First-principles data

MgWRh2 (P4/mmm) by r²SCAN -> ΔEf -0.3 eV per atom